Formula  Space group  Case  Method  Remark  Result
hexagonal Mn3Ga(10-10) surface  -  MnGa termination above 2 Mn  r2SCAN meta-GGA  -  local magnetic moment of the topmost Mn atoms 4.11 Bohr magnetons
double perovskite Ca2CoTeO6(001) surface  -  half a layer of Ca2O2 termination above 2 O  r²SCAN+U  -  local magnetic moment of the topmost Co atoms 2.54 Bohr magnetons
CeGa2  P6/mmm  (10-11) surface, ending in Ga over Ce  r2SCAN meta-GGA  -  local magnetic moment of the topmost Ce atoms 1.00 Bohr magnetons
tetragonal Fe3Co(110) surface  P4/mmm  half a layer of FeCo termination above 2 Fe  r2SCAN meta-GGA  -  local magnetic moment of the topmost Fe atoms 3.07 Bohr magnetons; local magnetic moment of the topmost Co atoms 2.04 Bohr magnetons
monoclinic Ce4Ni6Al23(001) surface  C2/m  2 Al termination above Al  r2SCAN meta-GGA  -  local magnetic moment of the topmost Ce atoms 0.70 Bohr magnetons
monoclinic SnMoO2(001) surface  C2/m  half a layer of Sn termination above O  r²SCAN+rVV10  -  local magnetic moment of the topmost Mo atoms 0.95 Bohr magnetons
Heusler Rh2MnGe(110) surface  Fm-3m  Rh2MnGe termination above Rh2MnGe  r2SCAN meta-GGA  -  local magnetic moment of the topmost Rh atoms 0.24 Bohr magnetons; local magnetic moment of the topmost Mn atoms 4.18 Bohr magnetons
Ru2MnGe  Fm-3m  (110) surface, ending in Ru2MnGe over Ru2MnGe  r2SCAN meta-GGA  -  local magnetic moment of the topmost Mn atoms 3.82 Bohr magnetons
rhombohedral KCrO2(10-14) surface  R-3m  O termination above KCr  r²SCAN+U  -  local magnetic moment of the topmost Cr atoms 2.38 Bohr magnetons
monoclinic MnC2O4·2H2O(20-1) surface  C2/c  2 H termination above O and MnC2O4  r²SCAN+U+rVV10  -  local magnetic moment of the topmost Mn atoms 4.25 Bohr magnetons
CoPt2  I4/mmm  (101) surface, ending in half a plane of Co over Pt  r2SCAN meta-GGA  -  local magnetic moment of the topmost Co atoms 2.24 Bohr magnetons; local magnetic moment of the topmost Pt atoms 0.33 Bohr magnetons
fcc Co(100) surface  -  Co termination above Co  r2SCAN meta-GGA  -  local magnetic moment of the topmost Co atoms 2.04 Bohr magnetons
Cs2Ni(NO3)4  P-1  (001) surface, ending in O over O and CsN  r²SCAN+U  -  local magnetic moment of the topmost Ni atoms 1.68 Bohr magnetons
orthorhombic La3VO6(110) surface  Cmc2_1  O termination above La, O and V  r²SCAN+U  -  local magnetic moment of the topmost V atoms 1.41 Bohr magnetons
cubic TbNi4Au(100) surface  F-43m  half a layer of Au termination above 2 Ni  r2SCAN meta-GGA  4f moments left out  local magnetic moment of the topmost Ni atoms 0.52 Bohr magnetons
NpI3  Cmcm  (041) surface, ending in I over I, I, Np and I  r²SCAN+rVV10  -  local magnetic moment of the topmost Np atoms 3.87 Bohr magnetons
orthorhombic CsUZrTe5(011) surface  Pmma  Te termination above U  r²SCAN+rVV10  -  local magnetic moment of the topmost U atoms 2.39 Bohr magnetons
full-Heusler Pd2MnGe(100) surface  -  half a layer of Pd termination above MnGe  r2SCAN meta-GGA  -  local magnetic moment of the topmost Mn atoms 4.20 Bohr magnetons
hexagonal ScFeGe(10-10) surface  P-62m  Sc termination above Ge  r2SCAN meta-GGA  -  local magnetic moment of the topmost Fe atoms 2.86 Bohr magnetons
spinel Yb2MgS4(111) surface  -  half a layer of Yb termination above Mg  r2SCAN meta-GGA  -  local magnetic moment of the topmost Yb atoms 0.44 Bohr magnetons
monoclinic BaVAs2O8(100) surface  P2_1/c  O termination above O, O and BaAs  r²SCAN+U  -  local magnetic moment of the topmost V atoms 0.70 Bohr magnetons
tetragonal EuCr2As2(101) surface  I4/mmm  As termination above Cr  r2SCAN meta-GGA  -  local magnetic moment of the topmost Cr atoms 3.29 Bohr magnetons; local magnetic moment of the topmost Eu atoms 6.76 Bohr magnetons
Ni3Pd7  C2/m  (010) surface, ending in Ni3Pd7 over Ni3Pd7  r2SCAN meta-GGA  -  local magnetic moment of the topmost Ni atoms 1.26 Bohr magnetons; local magnetic moment of the topmost Pd atoms 0.25 Bohr magnetons
orthorhombic CsCuBr3(001) surface  C222_1  half a layer of CsBr termination above Br  r²SCAN+rVV10  -  local magnetic moment of the topmost Cu atoms 0.35 Bohr magnetons
monoclinic SrCo3(P2O7)2(100) surface  P2_1/c  O (out of PO) termination above half a layer of Sr, P (out of PO) and O  r²SCAN+U  -  local magnetic moment of the topmost Co atoms 2.56 Bohr magnetons
monoclinic MnGa2F6(010) surface  C2/c  2 F termination above 2 F and 2 Ga  r²SCAN+U  -  local magnetic moment of the topmost Mn atoms 4.23 Bohr magnetons
orthorhombic Ti3VC2(011) surface  Imma  C termination above 2 Ti  r2SCAN meta-GGA  -  local magnetic moment of the topmost V atoms 0.09 Bohr magnetons
monoclinic Ba2LaMoO6(001) surface  C2/m  half a layer of La termination above O  r²SCAN+U  The ionisation energy lies outside the usual range, so it may be wrong  local magnetic moment of the topmost Mo atoms 0.46 Bohr magnetons
cubic CaCu3O4(111) surface  Pm-3n  half a layer of Ca termination above Cu3O4  r2SCAN meta-GGA  -  local magnetic moment of the topmost Cu atoms 0.41 Bohr magnetons
TiAu2  I4/mmm  (101) surface, ending in half a plane of Ti over Au  r2SCAN meta-GGA  -  local magnetic moment of the topmost Ti atoms 1.03 Bohr magnetons
triclinic SrZnNi(PO4)2(001) surface  P-1  Sr termination above O  r²SCAN+U  -  local magnetic moment of the topmost Ni atoms 1.70 Bohr magnetons
tetragonal Sr4V3O10(001) surface  I4/mmm  O termination above Sr  r2SCAN meta-GGA  -  local magnetic moment of the topmost V atoms 0.82 Bohr magnetons